Computed values

formula, space group, system, functional, remark, result
NbMo5Ir2, P-4m2, -, HSE06 hybrid DFT, -, density of states within about 0.2 eV of the Fermi level 0.806 states/eV per atom
Ru₄NbY₃, P4/mmm, -, DFT-LDA, doubtful, density of states within about 0.2 eV of the Fermi level 0.436 states/eV per atom
TaRuIrAl, Pmmm, -, LAK, -, density of states within about 0.2 eV of the Fermi level 0.412 states/eV per atom; mean Fermi velocity 5.251 10⁵ m/s
InAgTe₂, R3m, -, r2SCAN meta-GGA, -, density of states within about 0.2 eV of the Fermi level 0.131 states/eV per atom; energy relative to the I-42d structure 62.90 meV/atom
Hf2TiSe3Te3, P3m1, +1.5% uniaxial strain along [11-20], DFT-LDA, -, density of states within about 0.2 eV of the Fermi level 0.295 states/eV per atom
ZnAg₂MgBa, Imm2, -, HSE06 hybrid DFT, -, density of states within about 0.2 eV of the Fermi level 0.419 states/eV per atom
Au₂Ti, I4/mmm, -, DFT (PBEsol), -, density of states within about 0.2 eV of the Fermi level 0.617 states/eV per atom; mean Fermi velocity 2.037 10⁵ m/s; spin polarisation near the Fermi level 30.50 %; largest spin moment on one atom 0.240 μB
hcp Ti, -, -, HISS, -, density of states within about 0.2 eV of the Fermi level 0.507 states/eV per atom; mean Fermi velocity 4.549 10⁵ m/s
Sn₂AlPtBa, Imm2, same cell size and shape as BaPtInSn₂, DFT-LDA, -, density of states within about 0.2 eV of the Fermi level 0.420 states/eV per atom
PdRh, R3̄m, -, r2SCAN meta-GGA, -, "density of states within about 0.2 eV of the Fermi level 1.639 states/eV per atom; mean Fermi velocity 3.860 10⁵ m/s; Drude plasma energy (mean over directions) 7.622 eV; Drude plasma energy (in the basal plane) 7.612 eV; Drude plasma energy (along c) 7.642 eV; resistivity times mean free path, ρλ (mean over directions) 4.236 10⁻¹⁶ Ω m²"
YLaGeSe, R3m, -, DFT (PBEsol), -, density of states within about 0.2 eV of the Fermi level 0.302 states/eV per atom; mean Fermi velocity 3.703 10⁵ m/s; shear modulus (Hill average) 36.13 GPa; Young's modulus (Hill average) 92.09 GPa; elastic constant C11 109.5 GPa; elastic constant C12 42.44 GPa
Ru₂CaC₂, Fddd, -, HSE06 hybrid DFT, -, density of states within about 0.2 eV of the Fermi level 0.117 states/eV per atom
La₂AsTe, P4/mmm, -, WC, -, density of states within about 0.2 eV of the Fermi level 0.401 states/eV per atom; mean Fermi velocity 6.537 10⁵ m/s
Ti4PdHg, P4/mmm, on the lattice of Zr4PdHg, TM, -, density of states within about 0.2 eV of the Fermi level 1.004 states/eV per atom
Cd₂La₃, I4/mmm, -, r2SCAN meta-GGA, -, density of states within about 0.2 eV of the Fermi level 1.268 states/eV per atom
CsCl-type RuV, -, -, WC, -, density of states within about 0.2 eV of the Fermi level 1.641 states/eV per atom; mean Fermi velocity 2.979 10⁵ m/s
ZnPtLa₂N, P4/mmm, -, HSE06 hybrid DFT, -, density of states within about 0.2 eV of the Fermi level 0.386 states/eV per atom; shear modulus (Hill average) 47.84 GPa; Young's modulus (Hill average) 123.2 GPa; elastic constant C11 164.4 GPa; elastic constant C12 66.18 GPa; elastic constant C13 60.46 GPa
NbVCN, P4/nmm, -, vdW-DF-C09, -, density of states within about 0.2 eV of the Fermi level 0.546 states/eV per atom
IrNbMo₂, P4₂/mmc, -, r2SCAN+SOC, -, density of states within about 0.2 eV of the Fermi level 1.130 states/eV per atom
AlGaPdRu, F4̄3m, -, optB88-vdW, -, density of states within about 0.2 eV of the Fermi level 0.408 states/eV per atom; mean Fermi velocity 4.695 10⁵ m/s
Zn₂Ag₄ScYSr₂, C222, -, AM05, -, density of states within about 0.2 eV of the Fermi level 0.908 states/eV per atom
Nb₃Sb, Pm3̄n, at p = 2 GPa, HSE06 hybrid DFT, -, density of states within about 0.2 eV of the Fermi level 0.228 states/eV per atom
GaIrRuV, F4̄3m, at p = 4.5 GPa, r2SCAN+rVV10, -, density of states within about 0.2 eV of the Fermi level 0.661 states/eV per atom; mean Fermi velocity 1.825 10⁵ m/s; spin polarisation near the Fermi level 97.21 %; largest spin moment on one atom 1.059 μB
Pd₂Si₃, P6₃/mmc, -, HSE06 hybrid DFT, -, density of states within about 0.2 eV of the Fermi level 0.223 states/eV per atom